Calculated properties

- gas-phase oxygen transfer RhCp + N2O → RhOCp + N2: ωB97M-V//ωB97X-D3(BJ) Eckart tunnelling correction κ (triplet path, highest transition state, 100 °C) 1, Eckart tunnelling correction κ (triplet path, highest transition state, 200 °C) 1, Eckart tunnelling correction κ (triplet path, highest transition state, 300 °C) 1, Eckart tunnelling correction κ (triplet path, highest transition state, 400 °C) 1
- gas-phase ligand exchange SiH(N(CH3)2)3 + AlH3 → SiH2(N(CH3)2)2 + AlH2(N(CH3)2): ωB97M-V//ωB97X-D3(BJ) Eckart transmission coefficient for the highest-energy transition state at 100 °C 1, Eckart transmission coefficient for the highest-energy transition state at 200 °C 1, Eckart transmission coefficient for the highest-energy transition state at 300 °C 1, Eckart transmission coefficient for the highest-energy transition state at 400 °C 1